When FePSe4 (space group C2/m) is calculated with r²SCAN+rVV10, the density of states within about 0.2 eV of the Fermi level is 0.081 states/eV per atom, the spin polarisation near the Fermi level is -17.30 % and the largest spin moment on one atom is 1.257 μB.
We ran DFT (r2SCAN) on orthorhombic Co3Ni3Ru2 (space group #47) and found that its density of states within about 0.2 eV of the Fermi level is 0.811 states/eV per atom, its spin polarisation near the Fermi level is -25.79 % and its largest spin moment on one atom is 1.928 μB.
We ran PBEsol+D3(BJ) on orthorhombic ordered AgGe0.5Si0.5Te2 (space group #42) and found that its density of states within about 0.2 eV of the Fermi level is 0.058 states/eV per atom.
When tetragonal ordered Zr0.8Ti0.2Mg (space group #123) (+2% isotropic strain within the (001) plane) is calculated with AM05, the density of states within about 0.2 eV of the Fermi level is 0.718 states/eV per atom.